## Ru(0001) with 1 ML of H in fcc sites, N atom (in C8H25MoN4; bonded to H, 2 C and Mo) of reacted Mo(NMe2)4 (turned into C8H25MoN4 (with H from the slab, on Ru)), coverage 0.99 per nm²
PBEsol ΔSCF on r²SCAN+rVV10 geometries results
remark: not checked against measurements; other products may be lower
core-level N 1s binding-energy shift (relative to N bonded to 2 C and Mo in gaseous Mo(NMe2)4, after adding the adsorbate-free surface's work function): 1.40 eV

## amorphous SiO2 with 4.1 OH per nm², reaction O-[C5H13O2Si]* + Hf(NEtMe)4 → O-Hf(NEtMe)3* + [C5H13O2Si]NEtMe (Hf(NEtMe)4 = tetrakis(ethylmethylamido)hafnium) at a full inhibitor layer of trimethoxy(propyl)silane (bound by Si(nPr)(OMe)3 + H* → SiC5H13O2* + CH4O; 2.8 per nm²), less one molecule per cell,, 1.45 nm² cell
optB88-vdW//r²SCAN+rVV10 results
remark: not checked against measurements; one patch of a glass that a learned potential made; the slab has a lower form
transition-state energy (relative to the separated reactants): 0.80 eV
reaction energy (from the separated reactants to the adsorbed products): 0.21 eV
reaction energy (from the separated reactants to the separated products): -0.53 eV

## C vacancy near the interface of SiO2 on 4H-SiC(1-100), 5.6 Å into the 4H-SiC from interface 1, at a site bonded to 4 Si
DFT (r2SCAN) results
remark: one site in one model; a metastable level in HSE06; not converged with the cell's size; an unsure charge correction; the same calculation in HSE06 missed its lab check
transition level above valence band of 4H-SiC (0/-2): 1.87 eV
transition level above valence band of 4H-SiC (-1/-2): 1.53 eV
transition level above valence band of 4H-SiC (-2/-3): 2.04 eV

## 2×1 reconstruction of the clean Si(001) surface, reaction SiHCl3(g) → SiCl3* + H* (dissociative adsorption) at neighbouring atoms of two dimers in one row (bare Ge and bare Ge), 2.36 nm² cell
r²SCAN+rVV10 results
remark: not checked against measurements; a state with two lone dangling bonds may have a lower, spin-polarized form
reaction energy (from the separated reactants to the product): -1.75 eV

## hydroxylated monoclinic-phase ZrO2 (-111), bridging OH site density 4.5 per nm², reaction O-H* + O-Hf(NEtMe)3* → (O)2Hf(NEtMe)2* + HNEtMe (later ligand exchange; following O-H* + Hf(NEtMe)4 → O-Hf(NEtMe)3* + HNEtMe; the grafted Hf is bonded to two O of the surface), 1.33 nm² cell
transition-state theory on ωB97M-V//r²SCAN+rVV10 results
remark: r2SCAN+rVV10 missed its lab check on barriers; the products lie above the transition state
log10 of the rate constant of crossing the barrier in s⁻¹ (100 °C): -3.3
log10 of the rate constant of crossing the barrier in s⁻¹ (200 °C): 0.2
log10 of the rate constant of crossing the barrier in s⁻¹ (300 °C): 2.5
log10 of the rate constant of crossing the barrier in s⁻¹ (400 °C): 4.1

## 2×1 reconstructed (100) face of silicon with one OH and one hydrogen per dimer in a same-side arrangement along the row, after 1.7 OH groups per square nanometer are swapped for fluorine, recoil ejection of F from the surface, kick along the outward normal to the F atom, which has 1 F-Si bond to the surface and lies 0.66 Å below the highest atom, 1.18 nm² cell at 0 K
HSE06 on r²SCAN geometries results
remark: the same calculation in r2SCAN missed its lab check on differences between elements' cohesive energies
frozen-atom removal energy (to take neutral F far away with every atom frozen): 5.69 eV

## isolated Mg⁰–Al⁰ atom pair, lowest electronic state found, relative to the separate atoms
scalar-relativistic PBE0 results
remark: not checked against measurements
interaction energy (0.1 Å apart): 11596.9 eV
interaction energy (0.125 Å apart): 8144.7 eV
interaction energy (0.15 Å apart): 6018.4 eV
interaction energy (0.2 Å apart): 3578.6 eV
interaction energy (0.25 Å apart): 2262.4 eV
interaction energy (0.3 Å apart): 1499.1 eV

## gaseous [In(NH2)3]2
PBE0-D3(BJ) results
dipole moment: 0.03 D
HOMO energy: -6.52 eV
theoretical HOMO-LUMO gap: 5.45 eV
zero-point energy: 402.0 kJ/mol
standard entropy at 298 K: 535 J/(mol K)
harmonic wavenumber of the strongest infrared band: 516 cm-1

## bare W(110) surface, pentakis(dimethylamido)tantalum adsorbed on a full inhibitor layer of bis(dimethylamino)dimethylsilane (bound by SiMe2(NMe2)2 → SiC4H12N* + C2H6N*; 1.3 per nm²), less one molecule per cell,, 1.48 nm² cell, gas at 10 Pa
transition-state theory on optB88-vdW//r²SCAN+rVV10 results
remark: not checked against measurements; its electronic state is in doubt; with estimated vibrations
log10 of the equilibrium fractional coverage by the intact molecule, ignoring reactions (250 °C): -3.8

## barium titanate (BaTiO3) (P4mm, no. 99), (100) cleavage, tetragonal perovskite structure, cut between atomic planes 1.99 Å apart, with Ti and O outermost on one side and Ba and O on the other
DFT (r2SCAN) results
remark: in r2SCAN the structure is unstable, or nearly so, even before it's strained
rigid separation energy (at a rigid opening of 0.15 Å): 0.101 J/m²
rigid separation energy (at a rigid opening of 0.3 Å): 0.325 J/m²
rigid separation energy (at a rigid opening of 0.45 Å): 0.593 J/m²
rigid separation energy (at a rigid opening of 0.6 Å): 0.864 J/m²
rigid separation energy (at a rigid opening of 0.8 Å): 1.198 J/m²
rigid separation energy (at a rigid opening of 1.05 Å): 1.546 J/m²

## fluorite-type cobalt disilicide (Fm-3m, no. 225), Nb_{Co} defect
DFT (r2SCAN) results
remark: not checked against measurements
lowest principal value of the elastic dipole (positive if it expands the crystal): 4.3 eV
middle principal value of the elastic dipole (positive if it expands the crystal): 21.9 eV
highest principal value of the elastic dipole (positive if it expands the crystal): 21.9 eV

## the gas-phase dissociative ionization e⁻ + GaMe(nPr) → GaMe + nPr⁺ (rearranged) + 2 e⁻
PBE0-D3(BJ)//ωB97X-D3(BJ) results
remark: not checked against measurements
thermochemical threshold energy at 0 K: 8.45 eV

## vacancy-compensated Sc-doped Pca2₁ ZrO2, Sc on 6.25% of cation sites and vacancies on 1.56% of O sites, (111) film at 0% biaxial strain, one quasi-random Zr30Sc2O63 cell, uniform polarization reversal with oxygen crossing the cation planes, through Pbcm
DFT (r2SCAN) results
remark: not checked against measurements
switching barrier: 144.8 meV per formula unit
energy of the reversed state relative to the start, with the dopants left in place: 1.5 meV per formula unit
spontaneous polarization (half the charge switched along c): 67.6 μC/cm²

## amorphous Al2O3 with 7.2 OH per nm², reaction [C2F3O2]* + Mo(CO)6 → [C2F3O2]Mo(CO)5* + CO at a full inhibitor layer of CF3COOH (bound by CF3COOH + OH* → C2O2F3* + H2O; 3.6 per nm²), less one molecule per cell,, 1.11 nm² cell
r²SCAN+rVV10 results
remark: one patch of a glass that a learned potential made; the slab has a lower form
reacting Mo-O distance at the transition state: 3.17 Å
reacting Mo-C distance at the transition state: 3.47 Å

## intermediate in the aqueous cleavage of the Si-N bond of Si(OH)3-NH2 (a cluster model of silicon nitride) by water, 1 further explicit water, in pure water, associative path; at this point: adduct
B3LYP-D4/C-PCM results
Si-N distance (bond to the leaving group): 1.980 Å

## MoO(NH)Cl2* decomposition to Mo(NH)Cl2* + O* over Mo/N-terminated β-Mo2N(001)
r²SCAN+rVV10//rev-vdW-DF2 results
remark: this method puts whole depositions too far uphill
reaction energy (each species adsorbed separately): 1.02 eV

## gaseous SiCl2(NHMe2), name: dichloro(dimethylamine)silicon
ωB97M-V//ωB97X-D3(BJ) results
remark: not checked against measurements
vertical ionization energy: 8.35 eV
adiabatic ionization energy: 7.57 eV
adiabatic electron affinity (the anion is in loosely held pieces): 0.24 eV
anion vertical detachment energy (the anion is in loosely held pieces): 2.46 eV

## sinoite (disilicon dinitride oxide), F_{O}-V_{Si} associate, charge -2, spin 1/2, about C1 symmetry, nucleus: Si with 1 O at 1.63 Å and 3 N at 1.68 to 1.76 Å, 1.68 Å from the atom with the most spin, mean of 2 alike
hybrid DFT (HSE06) results
remark: the isotropic part lacks core polarization
isotropic ²⁹Si hyperfine coupling a: 31.9 MHz
axial ²⁹Si hyperfine coupling b (A∥ = a + 2b): -2.47 MHz

## second intermediate that forms as the OH⁻ ion splits the Si–N bond of an aqueous Si(OH)3-NHSiF3 cluster used to model Si3N4, 3 further explicit waters, etchant at 1 mol/L, associative path; at this point: adduct
B3LYP-D4/C-PCM results
Si-N distance (bond to the leaving group): 2.073 Å

## surface reaction Ta(NH)F(ads) → Ta(HF)N(ads) on N-terminated ε-TaN(10-11)
RPBE//rev-vdW-DF2 results
remark: no saddle, and the path may rise further; the top lies below the separated reactants or products
energy of the proposed path's top above the adsorbed reactant: 2.93 eV

## reaction of [Zn(H2O)6]²⁺ with C5H5N in water to give [Zn(C5H5N)(H2O)5]²⁺ and H2O, ligand, in any protonation state: pyridine
DLPNO-CCSD(T)/CBS//B3LYP-D4 plus ωB97M-V/SMD solvation with no outer waters results
remark: the same calculation in ωB97M-V/SMD missed its lab check; the method's mean absolute error on like measurements is 9.5 log units
log10 of the binding constant at 25 °C: 2.0

## isolated V⁰–Br⁰ atom pair, lowest electronic state found, head-on collision, by centre-of-mass energy
scalar-relativistic CCSD(T) results
remark: not checked against measurements; less sure, as one determinant describes the pair poorly
distance of closest approach (at 1 eV): 1.770 Å
distance of closest approach (at 3 eV): 1.693 Å
distance of closest approach (at 10 eV): 1.527 Å

## gas-phase dissociative ionization e⁻ + CoCp(CO)(NH3) → CoCp(CO)⁺ + NH3 + 2 e⁻
B2GP-PLYP-D3(BJ)//ωB97X-D3(BJ) results
remark: not checked against measurements; a ground state's spin is unsure; spin-contaminated
thermochemical threshold energy at 0 K: 7.59 eV

## β-Si3N4(0001) with 6.0 NH2 and 6.0 NH per nm², C atom (in C8H11O2Si; bonded to 3 H and O; one of 2 alike) of the adsorbed product of the step N-H* + SiPh(OMe)3 → N-SiPh(OMe)2* + MeOH, coverage 0.67 per nm²
r²SCAN+rVV10 results
remark: the product may have lower forms
shortest bond length C-H: 1.09 Å
longest bond length C-H: 1.10 Å
bond length C-O: 1.42 Å
height above the adsorbate-free surface's top heavy atom: 2.1 Å

## amorphous In-Ga-Zn-O (In:Ga:Zn = 1:2:1), Ga atom (neighbours O at 1.83, 1.87 and 1.91 Å; H at 1.53 Å; nearest metal Ga at 3.13 Å; 1.53 Å from the defect) at an O vacancy holding one H (charge -1; as H on metal; the missing O was bonded to 1 In, 2 Ga and 1 Zn; nearest metals Ga at 1.6 Å, In at 1.8 Å, Ga at 2.1 Å, Zn at 2.6 Å and Zn at 3.6 Å)
DFT (r2SCAN) results
remark: not checked against measurements; a learned potential made the glass; metals trap two of the electrons, and in HSE06 such forms are almost never as stable as charge +1; without the cell's charged background, about 0.2 eV higher per unit of positive charge; with the core hole its sign may differ
initial-state Ga 1s binding-energy shift (relative to its element's mean in the defect-free film): -0.43 eV
initial-state Ga 1s binding-energy shift (relative to the same atom without the defect): -0.33 eV

## dissociation of rearranged FeOCl2⁺ into FeCl2⁺ and O in the gas phase
ωB97M-V//ωB97X-D3(BJ) results
remark: not checked against measurements; the double hybrid and the other functionals disagree; unsure, as CCSD(T) disagrees
dissociation energy at 0 K: 2.24 eV

## TiO2:Lu,Ta (rutile, 1 Lu_Ti + 1 Ta_Ti in 8 f.u.), lowest arrangement found, stress-free, space group Cm, the ideal rutile cell's axes a ≤ b, single domain at 0 K and fixed strain
DFT-LDA results
remark: the same calculation in r2SCAN+rVV10 missed its lab check; functionals disagree over twofold along one direction; the cell is polar, so this may be a frozen ferroelectric's response; undoped rutile TiO2 comes out much too soft
mean static permittivity: 132
static permittivity along a: 146
static permittivity along b: 146
static permittivity along c: 105

## the gas-phase dissociative ionization e⁻ + Si(OH)(OtBu)3 → Si(OtBu)3 + OH⁺ + 2 e⁻
PBE0-D3(BJ)//ωB97X-D3(BJ) results
remark: not checked against measurements
thermochemical threshold energy at 0 K: 18.60 eV

## Cu3Al (Pmmn), Al on Cu's site, the 4e Cu site, with the a axis shorter than b
r²SCAN + defect scattering theory results
remark: not checked against measurements
residual resistivity in the dilute limit (averaged over directions): 2.52 μΩ cm per at.%
residual resistivity in the dilute limit (along a): 1.57 μΩ cm per at.%
residual resistivity in the dilute limit (along b): 3.00 μΩ cm per at.%
residual resistivity in the dilute limit (along c): 2.99 μΩ cm per at.%

## gaseous Ni(CO)3(CNMe), name: tricarbonyl(methyl isocyanide)nickel
ωB97M-V without VV10//ωB97X-D3(BJ) results
dipole moment: 5.57 D

## Si32P4O74 supercell representing PSG with Si/P = 8, reaction Si-O + HCl → Si-Cl + H-O of one molecule with one Si-O bond, at one 1.62 Å bond picked as typical, with the attacked Si bonded to 4 O, and the leaving O to 2 Si at an angle of 141° to the bond, in the product
r²SCAN+rVV10 results
remark: the glass is a bond-switching model; other bonds change too
Bader charge of the attacked Si: 3.19 e
Bader charge of the leaving O: -1.50 e
Bader charge of the molecule's Cl: -0.75 e
Bader charge of the transferred H: 0.70 e

## substitutional N on the O site in amorphous Ga-Zn-O (Ga:Zn = 1:5), at an O site originally bonded to Zn at 1.93 Å, Zn at 1.95 Å, Zn at 1.95 Å, Zn at 2.02 Å, Fermi level at the conduction band minimum, against ½N2 and ½O2
DFT (r2SCAN) results
remark: a learned potential made the glass; not checked against measurements, and a related check on crystals missed; one site in one model
formation energy (charge -1): 3.80 eV